We ran LAK on WMoAl10 (space group P312) (remark: doubtful: it includes the strain energy of another functional's geometry) and found that its enthalpy of formation is -0.23 eV/atom.
We ran GGA-PBE on VPtPd2Si4 (space group Pm) and found that its enthalpy of formation is -0.49 eV/atom.